{"compound": "Y3Te2S", "space_group": "P-3m1", "method": "r2SCAN+rVV10", "electronic density of states N(E_F) with SO coupling [per eV per atom]": 0.69}